First-principles data

monoclinic ZrO2, Zn_{Zr} defect, overall spin moment 0 μB when the defect charge is 0, 1 μB when it is -1
functional: r2SCAN
remark: one charge is never the lowest (negative U)
mass-weighted displacement ΔQ between the charge states (0/-1): 4.47 amu^½ Å
largest displacement of an atom between the charge states (0/-1): 0.85 Å

cubic diamond (C), (H_{i} + Al_{C}) complex, overall spin moment 1 μB when the defect charge is -1, 0 μB when it is -2
functional: r2SCAN
remark: the pair isn't bound at some charges
mass-weighted displacement ΔQ between the charge states (-1/-2): 0.49 amu^½ Å
largest displacement of an atom between the charge states (-1/-2): 0.15 Å

aluminum nitride (AlN), O_{i} defect, net spin moment: 1 μB for charge -1, 0 μB for charge -2, metastable defect configuration for charge -1
functional: r2SCAN
remark: one charge is never the lowest (negative U)
mass-weighted displacement ΔQ between the charge states (-1/-2): 2.18 amu^½ Å
largest displacement of an atom between the charge states (-1/-2): 0.29 Å

indium gallium zinc oxide (InGaZnO4) (P2/m), (W_{In} + Sn_{In}) complex, ordered cation sublattice, on the In site of 6 O neighbours (2.19 Å mean bond length) and the In site of 6 O neighbours (2.19 Å mean bond length), net spin 1 μB at +3, 2 μB at +2, in a metastable state at +3
functional: HISS
remark: the pair isn't bound at some charges
mass-weighted displacement ΔQ between the charge states (+3/+2): 2.43 amu^½ Å
largest displacement of an atom between the charge states (+3/+2): 0.16 Å

interstitial oxygen near the interface between amorphous HfO2 and the underlying amorphous Al2O3, interface 1, depth 1.8 Å into a-HfO2, CN(Al) = 2 and CN(O) = 1 for charge +2, CN(Al) = 4 for charge -2
functional: HSE06
remark: one site in one model; a metastable level; the defect moves or rebonds away from this site; not converged with the cell's size; its depth differs with its charge; this method missed its lab check; includes rebonding
mass-weighted displacement ΔQ between the charge states (0/-1): 26.7 amu^½ Å

diamond cubic Si (Fd-3m), Au on Si's site next to Ga on Si's site, net spin 2 μB at charge 0 and 1 μB at charge -1
functional: HISS
remark: the spin is unsure
mass-weighted displacement ΔQ between the charge states (0/-1): 2.40 amu^½ Å
largest displacement of an atom between the charge states (0/-1): 0.12 Å

zinc oxide (ZnO), Ru_{Zn} defect, net spin moment: 4 μB for charge +2, 5 μB for charge +1, metastable defect configuration for charge +2
functional: HISS
mass-weighted displacement ΔQ between the charge states (+2/+1): 7.27 amu^½ Å
largest displacement of an atom between the charge states (+2/+1): 0.91 Å

rhombohedral AlLaO3 (R-3c), H_{i} defect, overall spin moment 1 μB when the defect charge is 0, 0 μB when it is -1
functional: HISS
remark: one charge is never the lowest (negative U)
mass-weighted displacement ΔQ between the charge states (0/-1): 2.39 amu^½ Å
largest displacement of an atom between the charge states (0/-1): 0.72 Å

oxygen at an interstitial site near the junction of orthorhombic-phase Hf0.5Zr0.5O2(100) and amorphous Al2O3, distance to interface 1 = 4.1 Å, in a-Al2O3, CN(Al) = 3 at q = 0, CN(Al) = 3 at q = -2
functional: HSE06
remark: one site in one model; a metastable level; the defect moves or rebonds away from this site; its depth differs with its charge; this method missed its lab check; includes rebonding
mass-weighted displacement ΔQ between the charge states (0/-1): 19.9 amu^½ Å

diamond-cubic Ge (Fd-3m), Pd on Ge's site, net spin 0 μB at charge 0 and 1 μB at charge -1
functional: HSE06
remark: the spin is unsure
mass-weighted displacement ΔQ between the charge states (0/-1): 5.90 amu^½ Å
largest displacement of an atom between the charge states (0/-1): 0.22 Å

O vacancy near an interface of the ZrO2/SiO2/Si(001) stack, 3.7 Å from the second SiO2/ZrO2 interface, numbered 3, into amorphous ZrO2, 3 Zr bonded
functional: HSE06
remark: one site in one model; a lower structure may be missing; this method missed its lab check; includes rebonding
mass-weighted displacement ΔQ between the charge states (+2/0): 14.8 amu^½ Å

beta-Si3N4, (V_{N} + Hf_{Si}) complex, N site with Si coordination number 3 and average bond distance 1.73 Å, supercell moment 0 μB for charge +3, 1 μB for charge +2, metastable atomic arrangement for charge +2
functional: HSE06
remark: one charge is never the lowest (negative U)
mass-weighted displacement ΔQ between the charge states (+3/+2): 4.55 amu^½ Å
largest displacement of an atom between the charge states (+3/+2): 0.72 Å

β-Ga2O3 (C2/m), (V_{O} + S_{O}) complex, O sites with 3 Ga ligands, mean bond length 1.91 Å, and 4 Ga ligands, mean bond length 2.01 Å, net spin moment 1 μB when the charge is +3 and 0 μB when it is +2
functional: HISS
remark: one charge is never the lowest (negative U); the same atoms are lower as another defect; the pair isn't bound at some charges
mass-weighted displacement ΔQ between the charge states (+3/+2): 2.86 amu^½ Å
largest displacement of an atom between the charge states (+3/+2): 0.32 Å

α-quartz SiO2 (P3221), Al on Si's site next to Zr on Si's site, net spin 1 μB at charge 0 and 0 μB at charge -1
functional: HSE06
remark: the pair isn't bound at some charges
mass-weighted displacement ΔQ between the charge states (0/-1): 3.21 amu^½ Å
largest displacement of an atom between the charge states (0/-1): 0.36 Å

near-interfacial O vacancy in the HfO2/GaAs(001) heterostructure (Ga-terminated substrate), 0.4 Å into the amorphous HfO2 from interface 2, the lower cation-terminated (001) face of GaAs against HfO2, at a site bonded to 2 Ga + 1 Hf
functional: HSE06
remark: one site in one model; a lower structure may be missing; this method missed its lab check; includes rebonding
mass-weighted displacement ΔQ between the charge states (+2/0): 12.2 amu^½ Å

gallium nitride (GaN), (Li_{Ga} + B_{Ga}) complex, overall spin moment 1 μB when the defect charge is -1, 0 μB when it is -2
functional: r2SCAN
mass-weighted displacement ΔQ between the charge states (-1/-2): 1.49 amu^½ Å
largest displacement of an atom between the charge states (-1/-2): 0.22 Å

gallium phosphide (GaP), Pt_{Ga} defect, overall spin moment 2 μB when the defect charge is +1, 3 μB when it is 0
functional: DD-r2SCAN
remark: the spin is unsure
mass-weighted displacement ΔQ between the charge states (+1/0): 1.52 amu^½ Å
largest displacement of an atom between the charge states (+1/0): 0.08 Å

H interstitial near the amorphous Al2O3/bixbyite In2O3(001) interface, 0.6 Å from interface 2 in a-Al2O3, bonded to 1 O for q = +1 and to 2 Al for q = -1
functional: HSE06
remark: one site in one model; one charge is only metastable; this method missed its lab check; includes rebonding
mass-weighted displacement ΔQ between the charge states (+1/0): 7.4 amu^½ Å

alpha-Al2O3 (R-3c), (V_{O} + Ga_{Al}) complex, net spin moment: 0 μB for charge +2, 1 μB for charge +1, metastable defect configuration for charge +2
functional: HISS
remark: one charge is never the lowest (negative U)
mass-weighted displacement ΔQ between the charge states (+2/+1): 2.85 amu^½ Å
largest displacement of an atom between the charge states (+2/+1): 0.29 Å

cubic Y2O3 (Ia-3), Ge_{Y} defect, yttrium site having 6 oxygen neighbours, mean distance 2.28 Å, excess of spin-up over spin-down worth 0 μB at charge +1 and 1 μB at charge 0
functional: HISS
remark: one charge is never the lowest (negative U)
mass-weighted displacement ΔQ between the charge states (+1/0): 5.09 amu^½ Å
largest displacement of an atom between the charge states (+1/0): 0.92 Å

gallium arsenide (GaAs), Pt_{i} defect, overall spin moment 1 μB when the defect charge is +1, 0 μB when it is 0
functional: DD-r2SCAN
mass-weighted displacement ΔQ between the charge states (+1/0): 5.37 amu^½ Å
largest displacement of an atom between the charge states (+1/0): 0.29 Å

interstitial H near the interface of SiO2 on Si(110), 4.4 Å into the amorphous SiO2 from interface 1, bonded to 1 O at charge +1, bonded to 1 Si at charge -1
functional: HSE06
remark: one site in one model; one charge is only metastable; its depth differs with its charge; this method missed its lab check; includes rebonding
mass-weighted displacement ΔQ between the charge states (+1/0): 6.3 amu^½ Å

zinc-blende GaSb (F-43m), Cu on Ga's site, net spin 1 μB at charge -1 and 0 μB at charge -2
functional: HSE06
remark: depends on the cell's size
mass-weighted displacement ΔQ between the charge states (-1/-2): 1.42 amu^½ Å
largest displacement of an atom between the charge states (-1/-2): 0.04 Å

m-HfO2, (H_{i} + W_{Hf}) complex, overall spin moment 1 μB when the defect charge is 0, 2 μB when it is -1
functional: HISS
mass-weighted displacement ΔQ between the charge states (0/-1): 3.34 amu^½ Å
largest displacement of an atom between the charge states (0/-1): 0.28 Å